Calculated properties

With PBE0-D3(BJ)//ωB97X-D3(BJ), we obtain for the gas-phase dissociative ionization e⁻ + C6F14 → n-C3F7⁺ + n-C3F7 + 2 e⁻ (parent molecule: perfluorohexane) a thermodynamic threshold energy at 0 K of 12.45 eV.
With B2GP-PLYP-D3(BJ)//ωB97X-D3(BJ), we obtain for the gas-phase dissociative ionization e⁻ + ZnEtI → ZnI + C2H5⁺ + 2 e⁻ (remark: not checked against measurements) a thermodynamic threshold energy at 0 K of 10.84 eV.
Calculations on the gas-phase ion-pair formation e⁻ + CHCl=CHCl → CHClCH⁺ (rearranged) + Cl⁻ + e⁻ (parent molecule: (Z)-1,2-dichloroethylene) with B2GP-PLYP-D3(BJ)//ωB97X-D3(BJ) (remark: not checked against measurements) yield a thermodynamic threshold energy at 0 K of 8.40 eV.
With CCSD(T)//ωB97X-D3(BJ), we obtain for I⁻ production by DEA to gas-phase NH$_{2}$I with NH$_{2}$ as the neutral fragment (remark: not checked against measurements) a thermodynamic threshold energy at 0 K of -1.14 eV.
With B2GP-PLYP-D3(BJ)//ωB97X-D3(BJ), we obtain for the gas-phase dissociative ionization e⁻ + SiH3(hmds) → SiH2(hmds)⁺ + H + 2 e⁻ (hmds: bis(trimethylsilyl)amido) (remark: not checked against measurements) a thermodynamic threshold energy at 0 K of 9.72 eV.
With PBE0-D3(BJ)//ωB97X-D3(BJ), we obtain for the gas-phase dissociative electron attachment e⁻ + Ta(vinyl)F4 → TaF4 + C2H3⁻ (remark: not checked against measurements) a thermodynamic threshold energy at 0 K of 2.80 eV.
Calculations on the dipolar dissociation (DD) channel e⁻ + CHF$_{2}$I → I⁻ + [CHF$_{2}$]⁺ + e⁻ (gas phase) with B2GP-PLYP-D3(BJ)//ωB97X-D3(BJ) (remark: not checked against measurements) yield a thermodynamic threshold energy at 0 K of 7.93 eV.
With ωB97M-V//ωB97X-D3(BJ), we obtain for the gas-phase ion-pair formation e⁻ + Y(MeCp)3 → Y(MeCp)2⁺ + MeCp⁻ + e⁻ (remark: not checked against measurements) a thermodynamic threshold energy at 0 K of 7.05 eV.